Cl_O (next to 2 Zr) in Ba2ZrNbO6 (barium zirconium niobium oxide) [P4/mmm] (16.7% Cl-doped) was studied in DFT-PBEsol, where its D(E) averaged from about 0.4 eV below to about 0.4 eV above EF equals 0.345 states/eV per atom. Mo3PtSSe4Te3 [Pm] was studied in rev-vdW-DF2, where its D(E) averaged from about 0.4 eV below to about 0.4 eV above EF equals 0.226 states/eV per atom. Within DFT-PBEsol, Ga substituting for Ir in IrO2 [P42/mnm] (1 in 8) is found to have a D(E) averaged from about 0.4 eV below to about 0.4 eV above EF of 0.450 states/eV per atom. Within DFT (r2SCAN), neutral Va_Ge (site 2 of 5) in SnGe5Si2 [P3m1] (32-site supercell) is found to have a D(E) averaged from about 0.4 eV below to about 0.4 eV above EF of 0.050 states/eV per atom. Within DFT-PBEsol, neutral Va_Zr (site 3 of 3) in Zr3CN2 [P-3m1] (36-site supercell) is found to have a D(E) averaged from about 0.4 eV below to about 0.4 eV above EF of 0.245 states/eV per atom. Within TPSS, O_N (next to 6 Nb) in TaNb3C2N2 [Pmm2] (25% O-doped) is found to have a D(E) averaged from about 0.4 eV below to about 0.4 eV above EF of 0.467 states/eV per atom. Neutral Va_Ta (3-fold site) in Ta3AlC2 MAX phase (48-site supercell) was studied in rev-vdW-DF2, where its D(E) averaged from about 0.4 eV below to about 0.4 eV above EF equals 0.256 states/eV per atom. Within GFN1-xTB (tight binding), neutral Va_C (site 1 of 4) in GeSi9C4 [Cm] (42-site supercell) is found to have a D(E) averaged from about 0.4 eV below to about 0.4 eV above EF of 0.169 states/eV per atom.